Calculated properties

formula & space group & case & theory & remark & result \\
\hline
gaseous Ir(CO)(CNMe)⁻ & - & singlet, anion of: carbonyl(methyl isocyanide)iridium & ωB97X-D3(BJ) & - & Hirshfeld charge on Ir -0.29 e; sum of Hirshfeld atomic charges over the CO ligand -0.34 e; Hirshfeld charge on the methyl isocyanide ligand -0.37 e \\
CsCl-type RhTi & - & r2SCAN-relaxed structure & LAK + Boltzmann transport with a constant relaxation time & the same calculation in r2SCAN missed its lab check on Hall coefficients for a constant mean free path; the lattice has imaginary phonons at 295 K in one or more functionals & ordinary R$_H$ at 295 K (low-field limit, negative if electron-like) -0.521 ×10⁻¹⁰ m³/C \\
Ti & P63/mmc & slip by 1/3[1-100] on (0001), under 2% compressive biaxial strain in the plane & PBEsol on r2SCAN geometries & not checked against measurements & unstable stacking energy, atoms relaxed only perpendicular to the fault plane 388 mJ/m²; generalized stacking fault energy (GSFE) at the end of the slip path, relaxed only normal to the fault plane 312 mJ/m² \\
indium gallium zinc oxide & No. 10 & (F$_\text{O}$–F$_\text{i}$) defect complex, Ga and Zn ordered in rows, charge +2, spin 1, on the O site with 2 Ga and 2 Zn at a mean 1.99 Å, about C1 symmetry, nucleus: Zn with 5 O at 1.96 to 2.13 Å, 5.05 Å from the atom with the most spin & DD-PBE0 on HSE06 geometries & the defect's images may have set the spin's place & zinc-67 nuclear quadrupole coupling constant (NQCC) -12.1 MHz; spin density integrated over the atom's Voronoi cell 0.000 electrons \\
gas-phase reaction e + MoCl(CO) → Mo(CO) + Cl⁺ + 2e & - & - & B2GP-PLYP-D3(BJ)//ωB97X-D3(BJ) & not checked against measurements & thermochemical onset at 0 K 17.77 eV \\
the gas-phase dissociative ionization e⁻ + ZnFI → ZnI⁺ + F + 2 e⁻ & - & - & r2SCAN-D4//ωB97X-D3(BJ) & not checked against measurements & thermochemical onset at 0 K 13.55 eV \\
H$_3$PO$_4$ + Ga(OH)$_2$(SbH$_2$)(H$_2$O) = P(O)(OH)$_2$(OGa(OH)$_2$(H$_2$O)) + SbH$_3$ (aqueous, forward reaction) & - & in pure water, 1 M undissociated molecules, continuum solvation only & DLPNO-CCSD(T)/CBS//B3LYP-D4 plus ωB97M-V/SMD solvation & checked against only a few measurements & Gibbs free energy of reaction at 25 °C -32.3 kJ mol⁻¹ \\
4H-carborundum & - & Mo$_\text{Si}$, most stable geometry for each charge state & DD-r2SCAN & not checked against measurements & lowest of the three principal elastic dipole components, charge +1, Fermi level pinned to the VBM (positive = lattice dilation) 2.5 eV; intermediate principal component of the defect elastic dipole in charge state +1, Fermi energy at the valence-band maximum, positive for a defect that expands the host 10.6 eV; elastic dipole tensor, max. principal value (q = +1, E$_F$ at VBM, > 0 for expansion) 13.1 eV \\
non-crystalline In-Zn oxide of metal composition In:Zn = 1:3 & - & H atom (neighbours Zn at 1.65 Å (which has 3 O); nearest O at 2.73 and 2.78 Å) at an O vacancy holding one H (charge 0; as H on metal; the missing O was bonded to 2 In and 2 Zn; nearest metals Zn at 2.0 Å, In at 2.1 Å, In at 2.4 Å, Zn at 3.0 Å and Zn at 3.1 Å) & r²SCAN & not checked against measurements; a learned potential made the glass; this form is never the stable one in HSE06 & ¹H isotropic hyperfine coupling constant 111 MHz; smallest-magnitude eigenvalue of the ¹H hyperfine matrix 108 MHz; principal ¹H hyperfine coupling constant of intermediate magnitude 108 MHz; ¹H hyperfine interaction along the principal axis of strongest coupling 117 MHz \\
near-interface Ge dangling bond backed by three Ge, GeO$_2$ on Ge(001) & - & 0.9 Å into the Ge from interface 1, total charge +1, reaction: Ge-H + H in a bond of the channel → bare Ge + H2 & HSE06 & one path at one site in one model; an end point may not be fully relaxed; the reactants have a lower arrangement; not checked against measurements & initial-state energy relative to the isolated neutral dangling bond, gas-phase H$_2$ and a hole at the Ge valence-band maximum 0.29 eV \\
low quartz (silicon dioxide) & - & Va$_\text{O}$, charge +1, spin 1/2, about C1 symmetry, nucleus: Si with 3 O at 1.62 Å, with the most spin & HSE06 & this charge is never the stable one; the isotropic part lacks core polarization & isotropic hyperfine constant a(²⁹Si) -1170 MHz; axial spin-dipolar term b of the ²⁹Si A-tensor (A∥ = a$_{iso}$ + 2b) -57.8 MHz \\
conversion of the ring species cyclo[C(CC)CHCHC(CH$_2$)CHCH]* to cyclo[C(CC)CHCHC(CH)CHCH]* with release of H* onto Ru(0001) & - & - & optB88-vdW//rev-vdW-DF2 & not checked against measurements & reaction energy with each species adsorbed separately 0.10 eV \\
second transition state in the aqueous cleavage of the Si-N bond of Si(OH)3-NHSi(OH)3 (a cluster model of silicon nitride) by acid hydrolysis with H3O⁺ & - & 3 further explicit waters, etchant at 1 mol/L, associative path; at this point: Si-N breaks and H transfer & B3LYP-D4/C-PCM & - & silicon–nitrogen separation along the bond to the leaving group 2.092 Å; magnitude of the imaginary frequency ν‡ 462 cm-1 \\
amorphous In-Zn oxide (In:Zn = 1:5) & - & Zn atom (neighbours O at 1.88 and 1.89 Å; nearest metal Zn at 2.48 Å; 2.3 Å from the defect) with the most spin in its sphere at an O vacancy (charge +1; the missing O was bonded to 1 In and 3 Zn; nearest metals Zn at 1.7 Å, Zn at 2.3 Å, Zn at 2.4 Å, In at 2.6 Å and Zn at 3.3 Å) & HSE06 on r2SCAN geometries & not checked against measurements; a learned potential made the glass; the isotropic part lacks core polarization; this form is never the stable one in HSE06 & ⁶⁷Zn isotropic hyperfine parameter A$_{iso}$ 352 MHz; ⁶⁷Zn hyperfine principal value (smallest in magnitude) 340 MHz; intermediate-magnitude principal component of the zinc-67 hyperfine interaction 343 MHz; ⁶⁷Zn hyperfine principal value (largest in magnitude) 371 MHz \\
tetragonal ZrO$_2$:Y,Ta (P42/nmc, 3.12% Y and 3.12% Ta relative to all cations) & - & cell and ions relaxed to zero stress, single Zr$_{30}$YTaO$_{64}$ SQS cell & HSE06 on r2SCAN+rVV10 geometries & not checked against measurements & calculated band gap (counting any defect levels) 5.58 eV \\
monoclinic ZrO$_2$($\bar{1}$11) hydroxylated to 4.5 bridged OH groups/nm² & - & surface Zr atom (bonded to 6 O, and to O of the adsorbate; 1.8 Å below the adsorbate-free surface's top heavy atom) beside reacted H2O2 (split into HO2 (on Zr) and H (on O)), at a coverage of 0.75/nm² & r2SCAN ΔSCF on r2SCAN+rVV10 geometries & its lab check passed, but had no case like this; its calibration, in a metal, may not carry over; other products may be lower; less sure for a transition metal in a compound & zirconium 3d5/2 ionisation energy referred to the adsorbate-free surface's vacuum level after calibration against a single measured line 186.09 eV \\